Simulation summary

[r²SCAN] tetragonal rutile tin(IV) oxide, In_Sn–Al_Sn pair, in its lowest form at each charge (remark: the supercell may bias an open shell's anisotropy; not checked against measurements): rate of change of the formation energy with equibiaxial tensile strain in (001), charge -1, Fermi level at the top of the valence band = 18 meV/%, linear coefficient of E_f(ε) for uniaxial stress in the [100] direction, ε > 0 in tension, charge state -1, ε_F at the VBM = 4 meV/%
[DD-r²SCAN] alpha-quartz SiO2 [P3221], As on Si's site next to a vacancy of Si, in its lowest form at each charge (remark: the supercell may bias an open shell's anisotropy; depends on the cell's size; not checked against measurements): rate of change of formation energy with (001) in-plane biaxial tensile strain at charge 0 = -48 meV/%, strain derivative of the defect formation energy for uniaxial stress along [100] (tensile strain positive), charge state 0, minimum over defect orientations = -73 meV/%, strain derivative of the defect formation energy for uniaxial stress along [100] (tensile strain positive), charge state 0, maximum over defect orientations = 49 meV/%
[HSE] monoclinic ZrO2 [P21/c], N on O's site next to Sr on Zr's site, in its lowest form at each charge (remark: the supercell may bias an open shell's anisotropy; not checked against measurements): rate of change of the formation energy with equibiaxial tensile strain in (001), charge +2, Fermi level at the top of the valence band = -144 meV/%, linear coefficient of E_f(ε) for uniaxial stress in the [100] direction, ε > 0 in tension, charge state +2, ε_F at the VBM = -64 meV/%
[DD-r²SCAN] MgO (magnesium monoxide), Va_Mg–Ga_Mg pair, in its lowest form at each charge (remark: the supercell may bias an open shell's anisotropy; not checked against measurements): (dE_f/dε_∥)_min over orientations, (001) biaxial strain, tension positive, q = 0 = -27 meV/%, largest (most positive or least negative) strain derivative of the formation energy among defect orientations, (001) biaxial tension, q = 0 = 20 meV/%, strain derivative of the defect formation energy for uniaxial stress along [110] (tensile strain positive), charge state 0, minimum over defect orientations = -13 meV/%, strain derivative of the defect formation energy for uniaxial stress along [110] (tensile strain positive), charge state 0, maximum over defect orientations = 22 meV/%
[DD-r²SCAN] monoclinic HfO2 [P21/c], C on O's site next to Nb on Hf's site, in its lowest form at each charge (remark: the supercell may bias an open shell's anisotropy; not checked against measurements): rate of change of the formation energy with equibiaxial tensile strain in (001), charge +2, Fermi level at the top of the valence band = 15 meV/%, linear coefficient of E_f(ε) for uniaxial stress in the [100] direction, ε > 0 in tension, charge state +2, ε_F at the VBM = 51 meV/%
[HSE] Si (elemental silicon), Va_Si–Al_Si pair, in its lowest form at each charge: rate of change of the formation energy with equibiaxial tensile strain in (001), charge +1, Fermi level at the top of the valence band = 60 meV/%, strain sensitivity of the defect formation energy under [110] uniaxial tensile stress, signed minimum over orientations (q = +1, Fermi level at VBM) = 10 meV/%, max ∂E_form/∂ε for [110] uniaxial stress, tension positive, maximum taken over orientations, charge state q = +1, ε_F = VBM = 46 meV/%
[HSE] C-type scandium sesquioxide, Va_Sc–Al_Sc pair, in its lowest form at each charge (remark: the supercell may bias an open shell's anisotropy; not checked against measurements): (dE_f/dε_∥)_min over orientations, (001) biaxial strain, tension positive, q = 0 = 35 meV/%, largest (most positive or least negative) strain derivative of the formation energy among defect orientations, (001) biaxial tension, q = 0 = 74 meV/%, strain derivative of the defect formation energy for uniaxial stress along [110] (tensile strain positive), charge state 0, minimum over defect orientations = -25 meV/%, strain derivative of the defect formation energy for uniaxial stress along [110] (tensile strain positive), charge state 0, maximum over defect orientations = 82 meV/%
[HSE] HfSiO4 [I41/amd], La on Hf's site next to N on O's site, in its lowest form at each charge (remark: the supercell may bias an open shell's anisotropy; not checked against measurements): rate of change of formation energy with (001) in-plane biaxial tensile strain at charge 0 = -407 meV/%, strain derivative of the defect formation energy for uniaxial stress along [100] (tensile strain positive), charge state 0, minimum over defect orientations = -224 meV/%, strain derivative of the defect formation energy for uniaxial stress along [100] (tensile strain positive), charge state 0, maximum over defect orientations = -164 meV/%
[HSE] sapphire (aluminum(III) oxide), Oᵢ–La_Al pair, in its lowest form at each charge (remark: the supercell may bias an open shell's anisotropy; not checked against measurements): rate of change of the formation energy with equibiaxial tensile strain in (001), charge +1, Fermi level at the top of the valence band = -757 meV/%, strain sensitivity of the defect formation energy under [100] uniaxial tensile stress, signed minimum over orientations (q = +1, Fermi level at VBM) = -304 meV/%, max ∂E_form/∂ε for [100] uniaxial stress, tension positive, maximum taken over orientations, charge state q = +1, ε_F = VBM = -209 meV/%
[HSE] beta-trisilicon tetranitride, Mg_Si–B_Si pair, in its lowest form at each charge (remark: the supercell may bias an open shell's anisotropy; not checked against measurements): rate of change of the formation energy with equibiaxial tensile strain in (001), charge -2, Fermi level at the top of the valence band = -73 meV/%, strain sensitivity of the defect formation energy under [100] uniaxial tensile stress, signed minimum over orientations (q = -2, Fermi level at VBM) = -70 meV/%, max ∂E_form/∂ε for [100] uniaxial stress, tension positive, maximum taken over orientations, charge state q = -2, ε_F = VBM = 25 meV/%
[HSE] fluorite calcium difluoride, Va_F–O_F pair, in its lowest form at each charge (remark: the supercell may bias an open shell's anisotropy; not checked against measurements): lowest (most negative or least positive) strain derivative of the formation energy among defect orientations, (001) biaxial tension, charge state -1, Fermi level at the valence band maximum = -56 meV/%, largest (most positive) strain derivative of the formation energy among defect orientations, (001) biaxial tension, charge state -1, Fermi level at the valence band maximum = -46 meV/%, strain sensitivity of the defect formation energy under [110] uniaxial tensile stress, signed minimum over orientations (q = -1, Fermi level at VBM) = -16 meV/%, max ∂E_form/∂ε for [110] uniaxial stress, tension positive, maximum taken over orientations, charge state q = -1, ε_F = VBM = -12 meV/%
[DD-r²SCAN] bixbyite In2O3 [Ia-3], Ge on In's site next to N on O's site, in its lowest form at each charge (remark: the supercell may bias an open shell's anisotropy; not checked against measurements): lowest (most negative or least positive) strain derivative of the formation energy among defect orientations, (001) biaxial tension, charge state +3, Fermi level at the valence band maximum = -112 meV/%, largest (most positive) strain derivative of the formation energy among defect orientations, (001) biaxial tension, charge state +3, Fermi level at the valence band maximum = 73 meV/%, strain sensitivity of the defect formation energy under [110] uniaxial tensile stress, signed minimum over orientations (q = +3, Fermi level at VBM) = -85 meV/%, max ∂E_form/∂ε for [110] uniaxial stress, tension positive, maximum taken over orientations, charge state q = +3, ε_F = VBM = 56 meV/%
[DD-r²SCAN] cubic yttrium sesquioxide, Oᵢ–Hf_Y pair, in its lowest form at each charge (remark: the supercell may bias an open shell's anisotropy; unreliable, as a carrier is only weakly bound; not checked against measurements): lowest (most negative or least positive) strain derivative of the formation energy among defect orientations, (001) biaxial tension, charge state -2, Fermi level at the valence band maximum = -36 meV/%, largest (most positive) strain derivative of the formation energy among defect orientations, (001) biaxial tension, charge state -2, Fermi level at the valence band maximum = -32 meV/%, strain sensitivity of the defect formation energy under [110] uniaxial tensile stress, signed minimum over orientations (q = -2, Fermi level at VBM) = -32 meV/%, max ∂E_form/∂ε for [110] uniaxial stress, tension positive, maximum taken over orientations, charge state q = -2, ε_F = VBM = 3 meV/%
[HSE] hexagonal germanium(IV) oxide, Va_O–Al_Ge pair, in its lowest form at each charge (remark: the supercell may bias an open shell's anisotropy; not checked against measurements): rate of change of formation energy with (001) in-plane biaxial tensile strain at charge 0 = -21 meV/%, strain derivative of the defect formation energy for uniaxial stress along [100] (tensile strain positive), charge state 0, minimum over defect orientations = -38 meV/%, strain derivative of the defect formation energy for uniaxial stress along [100] (tensile strain positive), charge state 0, maximum over defect orientations = 24 meV/%